Calculated properties

formula; case; method; remark; result
atomic B on the Al-terminated NiAl(100) surface; 1.5 B atoms/nm², most stable site; rev-vdW-DF2; -; "frozen-host frequency of the lowest-lying of the three vibrational modes of the boron atom 370 cm^-1; frequency ν of the second stiffest of the three localized B modes with the host held fixed 579 cm^-1; highest of the three vibrational frequencies of B (host atoms fixed) 583 cm^-1"
one additional B atom incorporated in an amorphous Ta36Si14N50 matrix; in one cell, at the highest saddle of the easiest endless path, with nearby atoms N 1.54, N 1.57, Si 2.08, Ta 2.34, Ta 2.34, Ta 2.79 Å away; DFT (r2SCAN); "a learned potential made the glass; no mode is imaginary here, as the unstable one also moves the host"; "B vib. freq. (lowest of 3, fixed host) 164 cm^-1; median of the three boron vibration frequencies in the frozen-host approximation 617 cm^-1; highest of the three B vibrational frequencies with host atoms fixed 707 cm^-1"